Calculated properties

monoclinic HfO₂ in P2₁/c, O–Nb defect pair (Oᵢ–Nb_Hf), charge state -2, total spin 1/2, approximate point group C1; PBEsol on HSE06 geometries; N↑ − N↓ summed over all Hf atoms 0.06 electrons; N↑ − N↓ summed over all Nb atoms 0.70 electrons; N↑ − N↓ summed over all O atoms 0.23 electrons
amorphous In-Ga-Zn oxide (In:Ga:Zn = 3:1:1), In atom (bonded to 6 O at 2.08 to 2.52 Å), defect-free, quenched sample 8; HSE06 on r²SCAN geometries (remark: such values missed their lab check, which had only other elements; a learned potential made the glass); ¹¹⁵In nuclear quadrupole coupling constant (C_Q) 216 MHz
amorphous GaZnO_x (Ga/Zn = 1/2), O atom (bonded to 1 Ga and 2 Zn; to 1 Ga and 3 Zn without the defect; 3.60 Å from the defect) at interstitial H (charge -1; as a hydroxyl; nearest metals Zn at 2.2 Å, Zn at 2.4 Å, Zn at 2.5 Å, Zn at 2.6 Å and Zn at 2.7 Å); LAK on r²SCAN geometries (remark: such values missed their lab check; a learned potential made the glass; metals trap two of the electrons, and in HSE06 such forms are almost never as stable as charge +1; includes a lasting rearrangement of the glass); NQCC C_Q for ¹⁷O 4.21 MHz
O vacancy with added 2 H near the interface of SiO2 on Si(001) (model 3), 0.3 angstroms inside the silicon from interface 1; HSE (remark: one site in one model; shallow levels aren't counted); stable charge state throughout the Si band gap 0.00 e
Si₂H₆* → SiH₃SiH₂* + H* step on Si-terminated CoSi₂(111) at an N,N'-diisopropylacetamidinate (iPr-amd) precoverage of 1.3 nm⁻², 1.49 nm² cell, iPr-amd: N,N'-diisopropylacetamidinate; harmonic transition-state theory on rev-vdW-DF2 (remark: this method missed its lab check on clean surfaces' barriers); log10 k_f(200 °C) in s⁻¹ 5.5; log10 k_f(300 °C) in s⁻¹ 6.5; log10 k_f(400 °C) in s⁻¹ 7.2; log10 of the reverse rate constant in s⁻¹ at 300 °C, per site at unit coverages 0.1; log10(reaction probability per collision from the gas) at 300 °C, site blocking by the layer ignored -6.0
wurtzite Al0.67Sc0.33N with Ca on 2.08% of the cation sites and Si on 2.08% of the cation sites, stress-free, one quasi-random Al30Sc16SiCaN48 cell, uniform polarization reversal through the layered hexagonal structure; HSE06 on r²SCAN+rVV10 geometries (remark: not checked against measurements); polarization switching barrier 91.5 meV per formula unit
bare NiSi (010) substrate (Pnma axes, b < a, c), C atom (bonded to N and 3 C; one of 2 alike) of intact adsorbed W(NtBu)2(NMe2)2, θ = 0.44 nm⁻²; r²SCAN+rVV10 (remark: the thin slab distorts; the surface is metastable, as it has a lower form; partly dissociated, with a bond stretched by over 18%); bond length d(C-N) 1.52 Å; length of the shortest carbon–carbon bond 1.53 Å; longest C-C bond distance 1.54 Å; z − z(top heavy atom of the adsorbate-free surface) 3.1 Å
reaction SiH₄(a) + Cl(a) → SiH₃(a) + HCl(a) on Si-terminated (112) tetragonal MoSi₂ precovered to 4.8 Cl per nm², 1.24 nm² surface supercell; rev-vdW-DF2 (remark: the surface itself rearranges; the layer rearranges into a higher form than its reference, and a lower one may exist); stretched Si-H bond length in the TS geometry (bond breaking) 1.81 Å; H–Cl distance in the transition state, forming bond 1.68 Å; magnitude of the TS imaginary frequency with the slab atoms held fixed 798 cm⁻¹; Bader charge on the adsorbate in the transition state (net) -0.27 e; ZPE correction to E_a,fwd -0.10 eV
[CuCl]3 + HCOOH thermal ALD of Cu on an Cu(111) substrate, doses: 10 Pa for 2 s then 100 Pa for 10 s, with 5 s purges; a mean-field microkinetic model on optB88-vdW//rev-vdW-DF2 (worse than guessing on published processes) (remark: this model missed its lab check; growth may be false or begin too cold, as the functionals may put it too far downhill; self-limited growth); net areal density of Cu atoms added per cycle at 200 °C 7.3 atoms/nm²; net areal density of Cu atoms added per cycle at 300 °C 7.4 atoms/nm²; net areal density of Cu atoms added per cycle at 400 °C 7.6 atoms/nm²
elementary step H₂O* → OH* + H* on C₂H₅-covered Ru(0001) with 5.9 preadsorbed C₂H₅ per nm², 1.02 nm² surface supercell; harmonic transition-state theory on rev-vdW-DF2 (remark: this method missed its lab check on clean surfaces' barriers); log10 k_f(200 °C) in s⁻¹ 5.7; log10 k_f(300 °C) in s⁻¹ 6.5; log10 k_f(400 °C) in s⁻¹ 7.2; log10 of the reverse rate constant in s⁻¹ at 300 °C, per site at unit coverages 4.7; log10(reaction probability per collision from the gas) at 300 °C, site blocking by the layer ignored -5.8
amorphous InZnO_x (In/Zn = 5/1), In atom (bonded to 5 O; 2.85 Å from the defect) at an O vacancy holding one H (charge -1; as H on metal; the missing O was bonded to 4 In; nearest metals In at 1.7 Å, In at 2.4 Å, In at 2.4 Å, In at 2.8 Å and Zn at 3.4 Å); r²SCAN (remark: not checked against measurements; a learned potential made the glass; metals trap two of the electrons, and in HSE06 such forms are almost never as stable as charge +1; without the cell's charged background, about 0.2 eV higher per unit of positive charge; with the core hole its sign may differ); initial-state In 1s core-level shift (CLS) from the mean In binding energy in the defect-free film 0.24 eV; In 1s binding energy shift in the initial-state approximation, relative to the same atom without the defect -0.04 eV
antipolar orthorhombic (Pbca) HfO2 with Nd on 6.25% of the cation sites and compensating vacancies on 1.56% of the O sites, clamped to the polar phase's (111) plane at -2% biaxial strain, in its own lowest orientation, one quasi-random Hf30Nd2O63 cell; r²SCAN+rVV10; volume/cation 32.69 Å³; σ_in-plane, mean (+ tensile, − compressive) -8.5 GPa
AlSb in F4̄3m, recoil event initiated on the aluminum sublattice, 4-fold coordinated by Sb, 144 atoms in the cell, 0 K, knock-on direction ≈3° from [111] and 3° from an outward bond vector, Sb atom 2.7 Å ahead and 0.1 Å off that line, one run with recoil energy 13.1 eV; r²SCAN molecular dynamics; E_kin of the PKA at 3.5 fs 12.44 eV; E_kin of the PKA at 4.69 fs 11.80 eV; E_kin of the PKA at 7.2 fs 9.47 eV; E_kin of the PKA at 11.94 fs 2.33 eV; E_kin of the PKA at 15.8 fs 0.18 eV; E_kin of the PKA at 24.23 fs 5.72 eV
added Ru atom in a-As₂Se₃, charge +4, Fermi level at the gap centre, ⟨lowest-energy site⟩ averaged over the simulation cells; HSE06 on r²SCAN geometries (remark: not checked against measurements; a learned potential made the glass; the guest binds to a flaw of the glass in some cells); solution energy (atomic Ru reference) -3.22 eV
zinc-blende AlAs, Mo at the Al position (MoAl); HSE (remark: less sure for a partly filled d or f shell); (+/0) level relative to the valence band maximum 1.13 eV; donor ionization energy (+/0) 0.95 eV
Si(100)-(2×1) slab fully F-capped at the dimers, one F per dimer atom, etch step (*O)2(*SiF)SiF + F(g) → (*O)2SiF2 + *SiF• (F• breaking the Si-Si dimer bond; O inserted in two of its back bonds), surface unit cell of 1.18 nm²; rev-vdW-DF2//r²SCAN+rVV10 (remark: not checked against measurements); E(product) − E(separated reactants) -4.50 eV